We ran HSE06 on near-interface oxygen vacancy in a-Al₂O₃/a-In₃GaZn₂O₈ (at a depth of 1.1 Å in amorphous In₃GaZn₂O₈ from interface 1, with 1 Ga, 1 In and 1 Zn nearest neighbors) (remark: one site in one model; one charge is only metastable; the glass itself may hold the carrier; includes a wider rearrangement of the stack; not converged with the cell's size; this method missed its lab check; includes rebonding) and found that its vertical trap level E_T − E_V(a-In₃GaZn₂O₈) for charge 0 → +1 is 0.80 eV, its energy gained by relaxing the defect in charge state +1 from the geometry of charge state 0 is 2.04 eV and its mass-weighted displacement ΔQ between charge states +1 and 0 is 14.0 amu^½ Å.